Relaxed structures from a DFT study of Al on Si's site next to a vacancy of C in SiC (P63mc)

They can include metastable forms and reference structures, such as a clean host or a free molecule. Learned potentials proposed many of the starting structures, and made any amorphous part.

A periodic cell (AlC199Si199, charge -1), relaxed in r2SCAN:
399
Lattice="15.3893 0 0 -7.6947 13.3275 0 0 0 20.1545" pbc="T T T"
Si 9.234 0.001 0.001
Si 12.311 0.001 0.001
Si -1.54 2.667 -0.002
Si 7.695 2.667 -0.002
Si 10.772 2.666 0
Si -3.078 5.33 0.002
Si 9.233 5.33 0.002
Si -4.617 7.996 0.003
Si -1.54 7.996 0.002
Si 1.538 7.998 0.001
Si 4.617 7.998 0.001
Si 7.695 7.996 0.002
Si -6.156 10.663 0.001
Si -3.078 10.663 0.001
Si 0 10.663 0.001
Si 3.078 10.663 0.003
Si 6.155 10.663 0.001
C -0.002 0.005 1.884
C 3.078 0.008 1.881
C 6.157 0.005 1.884
C 9.234 0.004 1.888
C 12.311 0.004 1.888
C -1.54 2.67 1.886
C 1.535 2.675 1.876
C 4.621 2.675 1.876
C 7.695 2.67 1.886
C 10.772 2.669 1.889
C -3.079 5.334 1.89
C -0.002 5.337 1.886
C 3.078 5.338 1.883
C 6.157 5.337 1.886
C 9.234 5.334 1.89
C -4.617 7.999 1.89
C -1.54 8 1.889
C 1.538 8.002 1.89
C 4.617 8.002 1.89
C 7.695 8 1.889
C -6.156 10.666 1.886
C -3.078 10.666 1.886
C 0 10.666 1.888
C 3.078 10.665 1.892
C 6.155 10.666 1.888
Si 0 1.782 2.515
Si 3.078 1.793 2.501
Si 6.155 1.782 2.515
Si 9.233 1.781 2.52
Si 12.312 1.781 2.52
Si -1.539 4.447 2.52
Si 7.694 4.447 2.52
Si 10.772 4.446 2.521
Si 1.538 4.451 2.514
Si 4.617 4.451 2.514
Si -3.079 7.112 2.522
Si -0.002 7.114 2.521
Si 3.078 7.114 2.52
Si 6.157 7.114 2.521
Si 9.234 7.112 2.522
Si -4.617 9.779 2.52
Si -1.54 9.779 2.522
Si 1.537 9.779 2.524
Si 4.618 9.779 2.524
Si 7.695 9.779 2.522
Si -6.156 12.445 2.514
Si -3.078 12.445 2.514
Si -0.001 12.443 2.519
Si 3.078 12.443 2.522
Si 6.156 12.443 2.519
C 0.001 1.785 4.408
C 3.078 1.81 4.378
C 6.155 1.785 4.408
C 9.233 1.782 4.414
C 12.312 1.782 4.414
C -1.539 4.449 4.414
C 7.695 4.449 4.414
C 10.772 4.447 4.416
C 1.536 4.46 4.405
C 4.619 4.46 4.405
C -3.079 7.113 4.416
C -0.003 7.119 4.415
C 3.078 7.12 4.415
C 6.158 7.119 4.415
C 9.234 7.113 4.416
C -4.617 9.779 4.41
C -1.542 9.783 4.413
C 1.536 9.783 4.421
C 4.619 9.783 4.421
C 7.697 9.783 4.413
C 0 12.445 4.411
C 3.078 12.445 4.416
C 6.155 12.445 4.411
C -6.155 12.451 4.4
C -3.079 12.451 4.4
Si 0.002 0.005 5.032
Si 3.078 0.034 5.003
Si 6.153 0.005 5.032
Si 9.232 0.004 5.039
Si 12.313 0.004 5.039
Si -1.537 2.67 5.038
Si 1.54 2.682 5.024
Si 4.615 2.682 5.024
Si 7.692 2.67 5.038
Si 10.772 2.669 5.04
Si -3.078 5.337 5.04
Si -0.002 5.342 5.037
Si 3.078 5.343 5.035
Si 6.157 5.342 5.037
Si 9.233 5.337 5.04
Si -4.617 8.006 5.04
Si -1.543 8.009 5.04
Si 1.536 8.006 5.041
Si 4.619 8.006 5.041
Si 7.699 8.009 5.04
Si -6.146 10.678 5.041
Si -3.088 10.678 5.041
Si -0.008 10.671 5.045
Si 3.078 10.67 5.044
Si 6.164 10.671 5.045
C 3.078 0.091 6.843
C 0.001 0.003 6.912
C 6.155 0.003 6.912
C 9.232 0.003 6.927
C 12.312 0.003 6.927
C -1.538 2.669 6.926
C 1.534 2.696 6.905
C 4.621 2.696 6.905
C 7.694 2.669 6.926
C 10.772 2.667 6.928
C -3.079 5.335 6.928
C -0.006 5.346 6.925
C 3.078 5.346 6.923
C 6.161 5.346 6.925
C 9.234 5.335 6.928
C -4.617 8.004 6.927
C -1.549 8.011 6.929
C 1.535 8.008 6.93
C 4.62 8.008 6.93
C 7.704 8.011 6.929
C -6.143 10.681 6.919
C -3.091 10.681 6.919
C -0.014 10.674 6.939
C 3.078 10.671 6.934
C 6.169 10.674 6.939
Si 1.531 0.919 7.533
Si 4.625 0.919 7.533
Si 3.078 3.564 7.547
Si 7.687 0.887 7.558
Si 10.772 0.887 7.559
Si 13.857 0.887 7.558
Si -0.001 3.567 7.553
Si 6.156 3.567 7.553
Si 9.232 3.555 7.558
Si 12.313 3.555 7.558
Si -1.544 6.232 7.558
Si 1.536 6.229 7.556
Si 4.619 6.229 7.556
Si 7.7 6.232 7.558
Si 10.772 6.225 7.559
Si -3.091 8.913 7.558
Si -0.01 8.896 7.561
Si 3.078 8.892 7.56
Si 6.165 8.896 7.561
Si 9.246 8.913 7.558
Si -1.576 11.558 7.571
Si 1.529 11.555 7.562
Si 4.626 11.555 7.562
Si 7.731 11.558 7.571
Si -4.617 11.675 7.557
C 1.476 0.916 9.394
C 4.679 0.916 9.394
C -0.004 3.563 9.448
C 3.078 3.556 9.442
C 6.159 3.563 9.448
C 7.698 0.874 9.454
C 10.772 0.879 9.455
C 13.846 0.874 9.454
C 9.231 3.545 9.454
C 12.313 3.545 9.454
C -1.546 6.224 9.456
C 1.537 6.224 9.452
C 4.618 6.224 9.452
C 7.701 6.224 9.456
C 10.772 6.201 9.456
C -3.1 8.872 9.454
C -0.012 8.886 9.458
C 3.078 8.886 9.455
C 6.167 8.886 9.458
C 9.255 8.872 9.454
C -1.647 11.54 9.472
C 1.515 11.546 9.459
C 4.64 11.546 9.459
C 7.802 11.54 9.472
Al -4.617 13.224 9.929
Si 0.024 0.002 10.067
Si 6.131 0.002 10.067
Si 1.54 2.648 10.055
Si 4.615 2.648 10.055
Si -1.533 2.655 10.071
Si 7.688 2.655 10.071
Si 10.772 2.657 10.075
Si -0.002 5.332 10.074
Si 3.078 5.327 10.07
Si 6.157 5.332 10.074
Si 9.232 5.321 10.077
Si 12.313 5.321 10.077
Si -1.547 8.001 10.083
Si 1.534 7.999 10.077
Si 4.621 7.999 10.077
Si 7.702 8.001 10.083
Si 10.772 7.971 10.083
Si -0.053 10.658 10.086
Si 3.078 10.66 10.078
Si 6.208 10.658 10.086
Si 1.535 13.324 10.078
Si 4.621 13.324 10.078
Si -5.999 10.603 10.181
Si -3.235 10.603 10.181
C 1.542 2.648 11.953
C 4.613 2.648 11.953
C 7.691 2.656 11.964
C 10.772 2.657 11.966
C 13.853 2.656 11.964
C 0.002 5.322 11.965
C 3.078 5.324 11.961
C 6.153 5.322 11.965
C 9.232 5.321 11.968
C 12.312 5.321 11.968
C -1.539 7.988 11.974
C 1.538 7.992 11.967
C 4.617 7.992 11.967
C 7.694 7.988 11.974
C 10.772 7.983 11.978
C -3.067 10.632 12.044
C 9.223 10.632 12.044
C -0.007 10.655 11.974
C 3.078 10.658 11.967
C 6.162 10.655 11.974
C -7.687 13.317 11.966
C -4.617 13.268 11.976
C -1.547 13.317 11.966
C 1.537 13.32 11.968
C 4.618 13.32 11.968
Si 3.078 1.726 12.561
Si 0.006 1.763 12.589
Si 6.149 1.763 12.589
Si 9.231 1.769 12.594
Si 12.314 1.769 12.594
Si -1.536 4.432 12.593
Si 1.543 4.424 12.586
Si 4.613 4.424 12.586
Si 7.691 4.432 12.593
Si 10.772 4.433 12.596
Si -3.077 7.097 12.603
Si 0.001 7.098 12.596
Si 3.078 7.1 12.593
Si 6.154 7.098 12.596
Si 9.233 7.097 12.603
Si -4.617 9.755 12.644
Si -1.532 9.759 12.622
Si 1.537 9.77 12.595
Si 4.618 9.77 12.595
Si 7.687 9.759 12.622
Si -6.145 12.427 12.611
Si -3.089 12.427 12.611
Si -0.009 12.435 12.596
Si 3.078 12.435 12.597
Si 6.164 12.435 12.596
C 0 1.769 14.49
C 3.078 1.763 14.479
C 6.155 1.769 14.49
C 9.233 1.771 14.492
C 12.312 1.771 14.492
C -1.538 4.435 14.491
C 1.54 4.433 14.486
C 4.615 4.433 14.486
C 7.693 4.435 14.491
C 10.772 4.436 14.493
C -3.077 7.1 14.5
C 0.002 7.099 14.494
C 3.078 7.101 14.49
C 6.153 7.099 14.494
C 9.232 7.1 14.5
C -4.617 9.757 14.529
C -1.53 9.759 14.515
C 1.54 9.768 14.493
C 4.615 9.768 14.493
C 7.685 9.759 14.515
C -6.161 12.427 14.511
C -3.073 12.427 14.511
C 0 12.432 14.495
C 3.078 12.434 14.494
C 6.155 12.432 14.495
Si 1.543 2.654 15.105
Si 4.612 2.654 15.105
Si 7.692 2.657 15.112
Si 10.772 2.659 15.114
Si 13.853 2.657 15.112
Si 0.003 5.322 15.111
Si 3.078 5.322 15.108
Si 6.152 5.322 15.111
Si 9.232 5.323 15.116
Si 12.313 5.323 15.116
Si -1.535 7.986 15.124
Si 1.54 7.991 15.114
Si 4.616 7.991 15.114
Si 7.69 7.986 15.124
Si 10.772 7.984 15.13
Si -3.073 10.653 15.129
Si 0.003 10.656 15.122
Si 3.078 10.657 15.115
Si 6.152 10.656 15.122
Si 9.228 10.653 15.129
Si -4.617 13.317 15.114
Si -1.54 13.32 15.118
Si 1.538 13.322 15.114
Si 4.618 13.322 15.114
Si 7.695 13.32 15.118
C 1.539 2.661 16.999
C 4.616 2.661 16.999
C 7.695 2.661 17.003
C 10.772 2.661 17.004
C 13.85 2.661 17.003
C 0.001 5.327 17.002
C 3.078 5.328 17
C 6.155 5.327 17.002
C 9.233 5.325 17.006
C 12.311 5.325 17.006
C -1.538 7.989 17.012
C 1.539 7.994 17.004
C 4.616 7.994 17.004
C 7.694 7.989 17.012
C 10.772 7.987 17.016
C -3.076 10.656 17.016
C 0.002 10.66 17.011
C 3.078 10.659 17.006
C 6.153 10.66 17.011
C 9.231 10.656 17.016
C -4.617 13.323 17.007
C -1.537 13.325 17.008
C 1.539 13.324 17.005
C 4.616 13.324 17.005
C 7.692 13.325 17.008
Si 1.539 0.885 17.633
Si 4.616 0.885 17.633
Si 7.695 0.886 17.635
Si 10.772 0.885 17.635
Si 13.85 0.886 17.635
Si 0.001 3.55 17.63
Si 6.155 3.55 17.63
Si 9.233 3.549 17.634
Si 12.312 3.549 17.634
Si 3.078 3.55 17.629
Si -1.539 6.214 17.637
Si 1.539 6.216 17.632
Si 4.616 6.216 17.632
Si 7.694 6.214 17.637
Si 10.772 6.213 17.64
Si -3.078 8.88 17.642
Si 0 8.882 17.638
Si 3.078 8.883 17.635
Si 6.155 8.882 17.638
Si 9.233 8.88 17.642
Si -4.617 11.547 17.639
Si -1.538 11.548 17.639
Si 1.54 11.549 17.638
Si 4.615 11.549 17.638
Si 7.693 11.548 17.639
C 1.538 0.89 19.528
C 4.618 0.89 19.528
C 7.696 0.889 19.53
C 10.772 0.889 19.531
C 13.848 0.889 19.53
C -0.002 3.555 19.525
C 3.078 3.556 19.525
C 6.157 3.555 19.525
C 9.234 3.554 19.53
C 12.311 3.554 19.53
C -1.54 6.218 19.532
C 1.538 6.221 19.529
C 4.617 6.221 19.529
C 7.695 6.218 19.532
C 10.772 6.217 19.534
C -3.078 8.884 19.535
C 0 8.885 19.533
C 3.078 8.886 19.532
C 6.155 8.885 19.533
C 9.233 8.884 19.535
C -4.617 11.551 19.532
C -1.538 11.551 19.533
C 1.54 11.551 19.533
C 4.615 11.551 19.533
C 7.693 11.551 19.533
Si 1.537 2.668 20.147
Si 4.618 2.668 20.147
Si -0.001 0.002 20.152
Si 3.078 0.002 20.151
Si 6.156 0.002 20.152
Si -0.001 5.332 20.152
Si 3.078 5.333 20.15
Si 6.156 5.332 20.152
